Computed values

diamond cubic silicon [No. 227], Au on a lattice site paired with interstitial Cr, charge 0, spin 3/2, about C3v symmetry, nucleus: Si with 4 Si at 2.32 to 2.42 Å and 1 Cr at 2.51 Å, 2.51 Å from the atom with the most spin, mean of 3 alike; HSE06 hybrid DFT (remark: may be spin-contaminated; sensitive to the k-mesh; the isotropic part lacks core polarization); A_iso(²⁹Si) 9.58 MHz; ²⁹Si anisotropic HFCC A_aniso (A∥ = A_iso + 2A_aniso) 1.39 MHz
zinc-blende silicon carbide, Al atom occupying a Si lattice site paired with a B atom occupying a Si lattice site, 3C polytype, charge -1, spin 1/2, about Cs symmetry, nucleus: Si with 4 C at 1.88 to 1.90 Å, 1.89 Å from the atom with the most spin, mean of 2 alike; DD-PBE0 on HSE06 geometries (remark: the isotropic part lacks core polarization); A_iso(²⁹Si) 18.8 MHz; ²⁹Si anisotropic HFCC A_aniso (A∥ = A_iso + 2A_aniso) -0.72 MHz